With DFT (r2SCAN), we obtain for the (100) surface of IrF4 [Fdd2] (14.0 Å film) an ionization energy of 7.39 eV.

Calculations on a sheet of InSbGeTe4 [R3m] (1 layer) with r²SCAN+rVV10 (remark: doubtful) yield an ionization energy of 5.49 eV.

With hybrid DFT (HSE06), we obtain for the (010) surface of NaSr3Sb2H [Immm] (12.2 Å film) an ionization energy of 2.68 eV.

With GAM, we obtain for a 2D sheet of HfZrTi$_2$Se$_8$ an ionization energy of 5.21 eV.

With mBEEF, we obtain for the (11-20) surface of Li4SrAs2 [R-3m] (4.4 Å film) an ionization energy of 3.21 eV.

Calculations on the LaCO(0 1 0) surface [C2/m] (7.9 Å slab) with r²SCAN+D4 yield an ionization energy of 4.75 eV.

With hybrid DFT (HSE06), we obtain for the Ga$_2$SiSe(1 1 0) surface [I$\bar{4}$2d] (6.0 Å slab) an ionization energy of 5.39 eV.

With DFT-PBEsol, we obtain for the Cd$_4$ZnS$_5$(1 0 0) surface [Imm2] (4.0 Å slab) an ionization energy of 5.99 eV.

With HISS, we obtain for the KMnVF$_6$(11$\bar{2}$0) surface [P312] (5.5 Å slab) an ionization energy of 7.51 eV.

Calculations on the BaOsF$_6$(11$\bar{2}$0) surface [R$\bar{3}$] (3.7 Å slab) with hybrid DFT (HSE06) yield an ionization energy of 6.42 eV.

With rVV10, we obtain for a sheet of HfPt4S4Se6 [Cm] (1 layer) an ionization energy of 5.40 eV.

With r²SCAN+SOC, we obtain for the In$_2$PAs(1 0 0) surface [Pca2$_1$] (7.3 Å slab) an ionization energy of 5.42 eV.